1. bilayer of GaSe-type GaInTe2 (Te-Ga-In-Te from the bottom) in AbbA CaaC stacking, anion positions in capital letters, lowest atomic plane first: optB86b-vdW (remark: not checked against measurements; sensitive to the choice of valence shells) energy relative to AbbA BccB stacking 5.53 meV per unit cell, interlayer spacing between the facing atomic planes 3.330 Å